Calculated properties

formula & space group & theory & result \\
\hline
AlGaK2Te4 & I-4 & r2SCAN+rVV10 & volume 35 Å³/atom \\
InCo8Sc3 & P3m1 & r2SCAN meta-GGA & formation energy -0.2 eV/atom \\
CeNaRbF6 & P-31c & r2SCAN meta-GGA & formation energy -3.6 eV/atom \\
BeYF5 & C2/c & r2SCAN meta-GGA & mean Bader basin volume (Y) 12.6 Å³; mean Bader basin volume (Be) 1.3 Å³; mean Bader basin volume (F) 18.1 Å³ \\
La3HfSb5 & P63/mcm & r2SCAN+rVV10 & states at Fermi level with spin-orbit coupling 0.31 per eV per atom \\
PuNiAcO6 & P312 & r2SCAN+U & volume 15 Å³/atom \\
AgAcSrTe3 & P21/m & r2SCAN+rVV10 & electrons per atom (filled shells, Ag 4d) 9.9; band centre from the valence band top (filled shells, Ag 4d) -3.95 eV; electrons per atom (filled shells, Ac 6d) 1.9; electrons per atom (filled shells, Ac 5f) 0.5; band centre from the valence band top (filled shells, Ac 5f) -2.54 eV; electrons per atom (filled shells, Te 5s) 1.7 \\
DyTbRb2S4 & P2/m & r2SCAN+rVV10 shifted to the HSE06 gap & refractive index at 589 nm (perpendicular to the ab plane) 2.18; refractive index at 589 nm (along a) 2.29; refractive index at 589 nm (along b) 2.29 \\
Mn2AsTe2 & R-3m & r2SCAN+rVV10 & width of hyperbolic range 0.00 eV; mean interband ε2 from 800 to 2500 nm 31 \\
HoCo12B6 & R-3m & r2SCAN meta-GGA & bulk modulus 218 GPa \\
Hf3Ni2Ir & Cmmm & r2SCAN meta-GGA & interband ε2 (0.5 eV) 81; interband ε2 (0.75 eV) 33; interband ε2 (1 eV) 28; interband ε2 (1.25 eV) 30; interband ε2 (1.5 eV) 19; interband ε2 (2 eV) 14 \\
Al4AgPt3La2 & P-4m2 & r2SCAN meta-GGA & formation energy -1.0 eV/atom \\
Sr6CaHfB6O18 & R-3 & r2SCAN meta-GGA & hydrostatic bulk modulus 68.0 GPa \\
SnIn4AgS8 & R3m & r2SCAN meta-GGA & mean Bader basin volume (Ag) 22.8 Å³; mean Bader basin volume (In) 16.7 Å³; mean Bader basin volume (Sn) 17.0 Å³; mean Bader basin volume (S) 27.6 Å³ \\
PdFeSrAs2 & I-4m2 & r2SCAN meta-GGA & calculated band gap 0.0 eV \\
Zn6ZrMg & Amm2 & r2SCAN meta-GGA & states at the Fermi level 0.32 per eV per atom \\